DFT results

## Li₂TeI₆, antimony on the tellurium site (Sb_Te) in a sheet, 1 in 7
DFT-HSE06 results
EA: 5.94 eV

## LaSeO3F (P21/m), (001) surface, 13.4 Å film
DFT-HSE06 results
theoretical direct band gap: 5.681 eV

## Fe3Co2Pt3Ni4 (Pm)
DFT-HSE06 results
mean density of states in a window of roughly ±0.4 eV centred on E_F: 0.241 states/eV per atom
electron spin polarization in an energy window around E_F: -22.46 %
highest spin moment of any atom: 3.525 Bohr magnetons

## TlCrOsO₆ (112̄0) (P312, No. 149), 10.2 Å film
HISS results
remark: doubtful: it includes the strain energy of another functional's geometry
surface energy: -0.17 J m-2

## Fe₅Co₃ (100) (I4/mmm, No. 139), 4.0 Å film
DFT-HSE06 results
mean density of states in a window of roughly ±0.2 eV centred on E_F: 0.245 states/eV per atom
highest spin moment of any atom: 3.282 Bohr magnetons

## NbOBr₂ (P1̄, No. 2), free-standing 2D crystal, 1 layer
HSE12s results
theoretical bandgap energy: 1.86 eV

## Hf₂ZrC₃ (100) (I4/mmm, No. 139), 9.8 Å film
rMS-RPBEl results
work function Φ: 2.97 eV

## Y4GeBiSe2 (P2/m), neutral C interstitial, 32-atom cell
mBEEF results
mean density of states in a window of roughly ±0.4 eV centred on E_F: 0.281 states/eV per atom

## Y₂CuGa (110) (Fm3̄m, No. 225), 4.9 Å film
mBEEF results
theoretical bandgap energy: 0.00 eV

## YPdGe₂ (C2/m, No. 12), platinum on the palladium site (Pt_Pd), 1 in 8
DFT-r2SCAN results
mean dopant–neighbour distance over the 5 closest atoms: 2.527 Å

## LaPd₄Sn₆ (001) (I4̄2m, No. 121), 15.0 Å film
DFT-PBEsol results
theoretical bandgap energy: 0.00 eV

## LiFeAl₂O₆ (C2/m, No. 12), ruthenium on the iron site (Ru_Fe), 1 in 5
N12 results
remark: not the ground state; doubtful: it includes the strain energy of another functional's geometry
substitution energy: 0.77 eV

## Ti₅Co₇ (101̄0) (P3̄m1, No. 164), 8.2 Å film
DFT-r2SCAN results
remark: doubtful
work function Φ: 4.09 eV

## KCaClBr₂ (110) (Cmcm, No. 63), 12.1 Å film
HISS+SOC results
theoretical direct band gap: 5.688 eV

## Cu₃Sn (I4/mmm, No. 139), neutral vacancy on the tin sublattice (V_Sn), 32-atom cell
DFT-HSE06 results
remark: doubtful
mean density of states in a window of roughly ±0.4 eV centred on E_F: 0.176 states/eV per atom

## RuAgCu₂ (112̄0) (P3m1, No. 156), 4.0 Å film
DFT-HSE06 results
theoretical bandgap energy: 0.00 eV